Calculated properties

crystal, symmetry, case, theory, remark, result
HfZrO4, Pc, "Y_{Hf}, polar orthorhombic phase, Hf and Zr in alternate (001) planes, charge +1, spin 1, about C1 symmetry, nucleus: O with 2 Hf at 2.06 to 2.12 Å and 1 Zr at 2.19 Å, 2.72 Å from the atom with the most spin", HSE, "a lower, rearranged state exists; the defect's images may have set the spin's place", isotropic ¹⁷O hyperfine coupling a -2.77 MHz; axial ¹⁷O hyperfine coupling b (A∥ = a + 2b) -3.27 MHz; quadrupole coupling eQVzz/h of ¹⁷O 1.09 MHz; field-gradient asymmetry η 0.68; net spin on the atom (in its Voronoi cell) 0.036 electrons; net s spin on the atom (in its PAW sphere) 0.001 electrons
monoclinic ZrO2, -, "Pb_{Zr}, charge -1, spin 1/2, about C1 symmetry, nucleus: O with 3 Zr at 2.10 to 2.22 Å and 1 Pb at 2.43 Å, 2.43 Å from the atom with the most spin", DD-PBE0 on HSE06 geometries, this charge is never the stable one, isotropic ¹⁷O hyperfine coupling a -36.8 MHz; axial ¹⁷O hyperfine coupling b (A∥ = a + 2b) -7.73 MHz; quadrupole coupling eQVzz/h of ¹⁷O -1.38 MHz; net spin on the atom (in its Voronoi cell) 0.055 electrons
α-Al2O3, R-3c, "interstitial Co, charge 0, spin 1/2, about C1 symmetry, nucleus: O with 4 Al at 1.82 to 2.22 Å and 1 Co at 1.97 Å, 1.97 Å from the atom with the most spin", DD-PBE0 on HSE06 geometries, this charge is never the stable one, isotropic ¹⁷O hyperfine coupling a 3.37 MHz; axial ¹⁷O hyperfine coupling b (A∥ = a + 2b) -4.49 MHz; quadrupole coupling eQVzz/h of ¹⁷O 0.93 MHz; net spin on the atom (in its Voronoi cell) 0.002 electrons
monoclinic Ga2O3, -, "nearest-neighbor Fe_{Ga}–Zn_{Ga} pair, charge -1, spin 5/2, on the Ga site with 4 O at a mean 1.84 Å and the Ga site with 6 O at a mean 2.00 Å, about C1 symmetry, nucleus: O with 3 Ga at 1.86 to 2.08 Å and 1 Fe at 2.07 Å, 2.07 Å from the atom with the most spin", HSE, -, isotropic ¹⁷O hyperfine coupling a -9.86 MHz; axial ¹⁷O hyperfine coupling b (A∥ = a + 2b) -2.90 MHz; quadrupole coupling eQVzz/h of ¹⁷O -2.80 MHz; field-gradient asymmetry η 0.45; net spin on the atom (in its Voronoi cell) 0.081 electrons; net s spin on the atom (in its PAW sphere) 0.006 electrons
ferroelectric orthorhombic HfO2, -, "nearest-neighbor Sc_{Hf}–v_{O} pair, charge +2, spin 1/2, on the O site with 3 Hf at a mean 2.10 Å, about C1 symmetry, nucleus: O with 2 Hf at 2.15 to 2.24 Å and 1 Sc at 2.26 Å, with the most spin", PBEsol on HSE06 geometries, the electron may be partly the host's own, isotropic ¹⁷O hyperfine coupling a -22.7 MHz; axial ¹⁷O hyperfine coupling b (A∥ = a + 2b) -80.7 MHz; quadrupole coupling eQVzz/h of ¹⁷O -7.95 MHz; net spin on the atom (in its Voronoi cell) 0.542 electrons
α-quartz SiO2, -, "nearest-neighbor Zr_{Si}–Zr_{Si} pair, charge +1, spin 1/2, about C1 symmetry, nucleus: O with 1 Si at 1.62 Å and 1 Zr at 1.90 Å, 2.51 Å from the atom with the most spin", PBEsol on HSE06 geometries, -, isotropic ¹⁷O hyperfine coupling a -3.71 MHz; axial ¹⁷O hyperfine coupling b (A∥ = a + 2b) -11.4 MHz; quadrupole coupling eQVzz/h of ¹⁷O -2.25 MHz; net spin on the atom (in its Voronoi cell) 0.069 electrons
ZrSiO4, I41/amd, "interstitial H next to interstitial H, charge +1, spin 1/2, about C1 symmetry, nucleus: O with 1 Si at 1.61 Å and 2 Zr at 2.16 to 2.21 Å, 2.16 Å from the atom with the most spin", HSE, this charge is never the stable one, isotropic ¹⁷O hyperfine coupling a 2.11 MHz; axial ¹⁷O hyperfine coupling b (A∥ = a + 2b) -2.28 MHz; net spin on the atom (in its Voronoi cell) 0.039 electrons; net p spin on the atom (in its PAW sphere) 0.004 electrons
rutile GeO2, -, "Mn_{Ge}, charge 0, spin 3/2, about D2h symmetry, nucleus: O with 2 Ge at 1.88 Å and 1 Mn at 1.91 Å, 1.91 Å from the atom with the most spin, mean of 2 alike", DD-PBE0 on HSE06 geometries, -, isotropic ¹⁷O hyperfine coupling a 2.72 MHz; axial ¹⁷O hyperfine coupling b (A∥ = a + 2b) 2.22 MHz; quadrupole coupling eQVzz/h of ¹⁷O 8.07 MHz; net spin on the atom (in its Voronoi cell) 0.000 electrons